| Crystal | Case | Theory | Remark | Reaction energy for uptake of the ligand [eV] |
|---|---|---|---|---|
| fluorine-passivated α-Al2O3(0001) with 15.3 fluorine atoms per nm² | reaction Al(OH)2* + F* + H2O(g) → Al(OH)3* + HF(g) at a top Al atom (originally bonded to 3 O and 3 F), 1.37 nm² cell | r2SCAN+rVV10 | not checked against measurements | 0.34 |
| fivefold-coordinated site on the α-AlF3 (01-12) surface | reaction Al(C2H5)* + F* + Zn(C2H5)2(g) → Al(C2H5)2* + ZnF(C2H5)(g) at a top Al atom (originally bonded to 5 F), 1.92 nm² cell | rev-vdW-DF2//r2SCAN+rVV10 | not checked against measurements; a state may be metastable | 2.36 |
| a-HfO2 with an areal fluorine density of 6.7×10¹⁴ cm⁻² | reaction Hf* + F* + SiI4(g) → HfI* + SiFI3(g) at a top Hf atom (originally bonded to 5 F and 1 O), 1.19 nm² cell | HSE06-D3(BJ)//r2SCAN+rVV10 | not checked against measurements; one patch of a glass that a learned potential made; the surface is metastable, as it has a lower form | -0.39 |